Simulation summary

compound	space group	system	theory	remark	a_iso(⁸⁷Sr) [MHz]	axial hyperfine constant b(⁸⁷Sr) (with A∥ = a + 2b) [MHz]
ordered Hf0.5Zr0.5O2	Pc	vacancy-Sr pair (Va_O–Sr_Hf), polar orthorhombic phase, Hf and Zr in alternate (001) planes, charge +1, spin 1/2, on the O site with 2 Hf and 1 Zr at a mean 2.11 Å, about C1 symmetry, nucleus: Sr with 7 O at 2.30 to 2.72 Å, part of the defect, 2.65 Å from the atom with the most spin	HSE	this charge is never the stable one; the isotropic part lacks core polarization	-2.11	-1.68
tetragonal SrTiO3	I4/mcm	Au on Ti's site, charge -2, spin 1/2, about C1 symmetry, nucleus: Sr with 11 O at 2.55 to 2.91 Å, 3.4 Å from the atom with the most spin	r2SCAN on HSE06 geometries	this charge is never the stable one; some of the distortion may be the host's own; the isotropic part lacks core polarization	1.15	-0.01